SevenNet-l3i5 (machine-learned potential) gives Al6GaSb3As4 (space group R3m, #160) a bulk modulus B of 57 GPa.

PET-MAD-S 1.6 (machine-learned potential) predicts that ordered Zn1.5Cd0.5GaPN4 (space group P1, #1) has a formation energy per atom of -0.53 eV/atom.

HSE predicts that BaSrGe (space group F-43m) (on the lattice of BaSrSi) has a mean nearest-neighbour distance of 3.393 Å and an average of the 8 shortest interatomic distances from the Ge site of 3.393 Å.

PET-OMat-S (machine-learned potential) gives SrMgScPt2 (space group I-4m2) a V/N of 22.8 Å³/atom.